DFT results

Task: estimate the PBEsol+DMFT result for Zr2VN3 in Amm2 (on the lattice of Nb2VN3).
Answer: long-time d-shell moment in the paramagnet (maximum over sites) 0.260 μ_B, highest instantaneous on-site magnetic moment of the d electrons 1.686 μ_B and quasiparticle mass enhancement 1.176

Q: What does r2SCAN meta-GGA give for tetragonal Al5PAs4 in I-4?
A: The volumetric mass density is 3.453 g/cm^3, the avg. NN distance r_NN is 2.419 Å, the lattice parameter a is 8.912 Å, the c-axis lattice parameter is 5.637 Å and the mean bond length between the Al site and its 4 nearest neighbours is 2.441 Å.

Q: What does CAM-B3LYP give for 3R-CuAlO2?
A: The computed direct band gap is 7.186 eV.

Q: What does DFT (PBEsol) give for triclinic InGa5P4As2 in P1?
A: The formation energy from the elements is -0.34 eV/atom.

Q: What does HSE06 hybrid DFT give for rhombohedral Pd3TeSe5 in R3?
A: The mean atomic volume is 20.8 Å^3/atom.

Task: estimate the r²SCAN+rVV10 result for trigonal Ga7AlS8 in P3m1.
Answer: computed direct band gap 2.216 eV

Q: What does MN15-L give for monoclinic Pb3S2Se in C2/c (under biaxial strain of -2.4% in the (001) plane)?
A: The computed E_g is 0.26 eV.

Task: estimate the HSE06 hybrid DFT result for trigonal Ba2SnTe3 in P-3m1.
Answer: computed direct band gap 1.954 eV

Q: What does r2SCAN meta-GGA give for tetragonal Nb2TiNi in P4mm?
A: The near-Fermi-level density of states (DOS, window half-width ≈ 0.2 eV) is 0.746 states/eV per atom, the direction-averaged Drude plasma frequency is 2.896 eV, the in-plane Drude plasma frequency is 3.189 eV, the c-axis Drude plasma frequency is 2.198 eV, the ρ × λ (directional average) is 18.67 10⁻¹⁶ Ω m² and the in-plane ρ_0 × λ (⊥ c) is 15.74 10⁻¹⁶ Ω m².

Q: What does EAM (force field) give for FeNi5 in Cmmm?
A: The minimum optical phonon frequency ω_min at the Γ point (imaginary modes negative) is 186.4 cm^-1.

Q: What does HSE06 hybrid DFT give for ZnS in P63mc (at 5 GPa)?
A: The computed direct band gap is 3.679 eV.
Measurements on ZnS (sphalerite, F-43m) at ambient pressure find a band gap of 3.7 eV (0 K).

Q: What does HSE06 hybrid DFT give for tetragonal AcZn2PN4 in I-42m (under biaxial strain of +2.25% in the (100) plane)?
A: The computed E_g is 2.51 eV.

Task: estimate the r2SCAN meta-GGA result for orthorhombic ZrMoTe4 in Pmmn (remark: doubtful: it includes the strain energy of another functional's geometry).
Answer: formation energy from the elements -0.54 eV/atom

Task: estimate the SOGGA11 result for tetragonal B2PAs in P-4m2.
Answer: computed E_g 0.71 eV

Task: estimate the optB86b-vdW result for rhombohedral W2GaC in R3m.
Answer: near-Fermi-level density of states (DOS, window half-width ≈ 0.2 eV) 0.631 states/eV per atom and average Fermi velocity 4.344 10⁵ m/s

Task: estimate the HISS result for orthorhombic FePt3B2 in Fmm2 (lattice fixed to that of FeNi3B2).
Answer: near-Fermi-level density of states (DOS, window half-width ≈ 0.2 eV) 0.248 states/eV per atom, spin polarisation of the electronic states near the Fermi level 0.60 % and largest atomic spin magnetic moment 2.581 μ_B

Q: What does HSEsol give for tetragonal ScInAl2N4 in P-4m2 (+2.4% (001) biaxial strain, out-of-plane dimension fixed)?
A: The computed E_g is 2.81 eV.

Task: estimate the GLLB-SC result for rhombohedral TiSiC2 in R3m (external pressure of 3 GPa).
Answer: computed direct band gap 2.501 eV

Task: estimate the SevenNet-l3i5 (machine-learned potential) result for hexagonal Hf3Sn in P6_3/mmc.
Answer: minimum optical phonon frequency ω_min at the Γ point (imaginary modes negative) 29.79 cm^-1

Q: What does MACE-MPA-0 (machine-learned potential) give for monoclinic YScGa2N4 in C2/m?
A: The formation energy from the elements is -0.89 eV/atom.

Q: What does r2SCAN meta-GGA give for tetragonal Y2HfP3 in I4/mmm?
A: The phonon-induced electrical resistivity parallel to the basal plane at 300 K is 26.55 μΩ cm, the c-axis ρ_e-ph at 300 K is 17.62 μΩ cm, the electron-phonon coupling constant λ is 0.381 and the mean free path of electrons at 300 K is 10.02 nm.

Q: What does MACE-MPA-0 (machine-learned potential) give for Mg2AuAs in Fm-3m?
A: The polycrystalline shear modulus in the Voigt-Reuss-Hill approximation is 9.04 GPa, the VRH-averaged elastic modulus E is 25.97 GPa, the elastic tensor component C11 is 84.04 GPa, the elastic tensor component C12 is 60.20 GPa, the elastic tensor component C44 is 7.50 GPa and the Poisson's ratio (Hill) is 0.436.

Q: What does PET-OMat-S (machine-learned potential) give for tetragonal K2Na2SSe in P4mm (remark: without LO-TO splitting)?
A: The maximum zone-center phonon frequency (no LO-TO splitting) is 218 cm^-1.

Task: estimate the BEEF-vdW result for trigonal HfTiSe2Te2 in P-3m1.
Answer: minimum optical phonon frequency ω_min at the Γ point (imaginary modes negative) 19.20 cm^-1

Task: estimate the r2SCAN meta-GGA result for orthorhombic Lu2InF7 in Cmmm.
Answer: effective mass of electrons 0.97 m_e

Q: What does DFT (PBEsol) give for orthorhombic TaTiWSi6 in Fmm2 (remark: without LO-TO splitting)?
A: The maximum zone-center phonon frequency (no LO-TO splitting) is 376 cm^-1.

Q: What does HSE06 hybrid DFT give for Rh3As2 in P-3m1?
A: The minimum optical phonon frequency ω_min at the Γ point (imaginary modes negative) is 76.49 cm^-1.

Task: estimate the SCAN result for ScPdIn in Cmcm.
Answer: near-Fermi-level density of states (DOS, window half-width ≈ 0.2 eV) 0.448 states/eV per atom

Task: estimate the PET-MAD-S 1.6 (machine-learned potential) result for MgIn2Se4 in I-42m (+0.8% biaxial strain in the (110) plane).
Answer: total energy per atom referenced to zero strain 0.782 meV per atom and average in-plane stress (tensile positive) 0.547 GPa

Task: estimate the r²SCAN+SOC result for L12-ordered NiPt3 (remark: doubtful).
Answer: magnetic moment per atom 0.42 μ_B/atom

Q: What does HSEsol+SOC give for orthorhombic HfPb2 in Cmcm?
A: The computed E_g is 0.00 eV.

Task: estimate the PET-OMat-S (machine-learned potential) result for hexagonal TaRhCo in P6_3/mmc (remark: without LO-TO splitting).
Answer: maximum zone-center phonon frequency (no LO-TO splitting) 264 cm^-1